When a H_i-F_O pair in o-hafnia [Pca2_1, No. 29] (charge -1, spin 1/2, on the O site with 3 Hf at a mean 2.10 Å, about C1 symmetry, nucleus: O with 3 Hf at 2.04 to 2.14 Å and 1 H at 2.31 Å, 2.14 Å from the atom with the most spin) is calculated with HSE06 (remark: this charge is never the stable one; the electron may be partly the host's own), the principal ¹⁷O hyperfine value (smallest in size) is -9.10 MHz, the principal ¹⁷O hyperfine value (middle in size) is -9.67 MHz, the principal ¹⁷O hyperfine value (largest in size) is -26.2 MHz and the core-polarization part of the isotropic ¹⁷O hyperfine coupling is 3.41 MHz.
We ran r²SCAN ΔSCF on r²SCAN+rVV10 geometries on a C atom (bonded to 2 H, C and Zn, and to Al of the surface) of intact adsorbed ZnEt2 on bare amorphous Al2O3 (coverage 0.90 per nm²) (remark: not checked against measurements; one small patch, and a learned potential made the glass; at best metastable, as a reacted form is lower; a bond of the surface opens) and found that its core-level C 1s binding-energy shift (relative to C bonded to 2 H, C and Zn in gaseous ZnEt2) is 0.28 eV, its initial-state part of the C 1s shift (relative to C bonded to 2 H, C and Zn in gaseous ZnEt2) is 1.15 eV and its final-state (screening) part of the C 1s shift (relative to C bonded to 2 H, C and Zn in gaseous ZnEt2) is -0.87 eV.
When a single NbOI2-type layer of NbOFCl placed with F at the top and Cl at the bottom (paraelectric phase, fully relaxed) is calculated with r²SCAN+rVV10 (remark: not checked against measurements), the energy relative to the polar form is 6.47 meV per 8-atom cell.
When an ordered monolayer of the sulfonic acid C6H6O3S (R-SO3H → RSO3* + H*, R = phenyl, H* on a surface anion) on adsorbate-free GaN(10-10) (4.06 × 10¹⁴ molecules/cm², 2 per cell) is calculated with optB88-vdW on rev-vdW-DF2 geometries (remark: this kind of calculation missed its lab check; such changes were mostly too negative), the change in work function on coating (the step in the vacuum level, with no band bending) is -1.21 eV.